DFT results

Task: estimate the DFT (PBE) result for the strontium aluminum tin oxide SrAl2SnO6 (space group P-3m1).
Answer: calculated E_gap 1.12 eV

Q: What does PBE0@PBE give for α-quartz SiO2 (space group P3221) (+1% biaxial strain in the (0001) plane)?
A: The calculated E_gap is 8.24 eV.
Experimentally, unstrained SiO2 (quartz, P3121) has a band gap of 9.0 eV (approximate).